{"compound": "NH2/NH-terminated amorphous Si3N4 (4.3 NH2/nm², 4.3 NH/nm²)", "system": "reaction N-H* + Hf(OiPr)4 → N-Hf(OiPr)3* + iPrOH (Hf(OiPr)4 = tetraisopropoxohafnium) at a full inhibitor layer of acetic acid (bound by AcOH + NH2* → C2H3O2* + NH3; 4.3 per nm²), A = 1.16 nm², P = 10 Pa", "method": "transition-state theory on ωB97M-V//r²SCAN+rVV10", "remark": "not checked against measurements; crowded by its periodic images; its edge-sharing tetrahedra may be unusually reactive; one patch of a glass that a learned potential made; the slab has a lower form; with estimated vibrations", "log10 of net reaction events per site per second at 150 °C, disregarding competing reactions": -10.9, "log10 of net reaction events per site per second at 250 °C, disregarding competing reactions": -10.1, "log10 of net reaction events per site per second at 350 °C, disregarding competing reactions": -9.6}
{"compound": "amorphous SiO2 bearing 4.1 fluorine atoms per square nanometer", "system": "reaction Mo(CO)6 → Mo(CO)5* + CO, A = 1.45 nm², P = 10 Pa", "method": "transition-state theory on r²SCAN+rVV10", "remark": "this method missed its lab check on sticking probabilities; one patch of a glass that a learned potential made; the saddle may be that of another motion; the slab has a lower form", "log10 of net reaction events per site per second at 150 °C, disregarding competing reactions": -11.1, "log10 of net reaction events per site per second at 250 °C, disregarding competing reactions": -8.7, "log10 of net reaction events per site per second at 350 °C, disregarding competing reactions": -7.1, "log10 of net reaction events per site per second at 450 °C, disregarding competing reactions": -6.0}
{"compound": "clean Ru(0001)", "system": "reaction RuO4 → RuO3* + O* at a full inhibitor layer of N,N-dimethylaniline (bound by PhNMe2 → C8H10N* + ½ H2; 1.9 per nm²), less one molecule per cell,, A = 1.57 nm², P = 10 Pa", "method": "transition-state theory on optB88-vdW//r²SCAN+rVV10", "remark": "not checked against measurements; an unconfirmed saddle; its electronic state is in doubt; with estimated vibrations", "log10 of net reaction events per site per second at 150 °C, disregarding competing reactions": 4.3, "log10 of net reaction events per site per second at 250 °C, disregarding competing reactions": 4.3, "log10 of net reaction events per site per second at 350 °C, disregarding competing reactions": 4.2}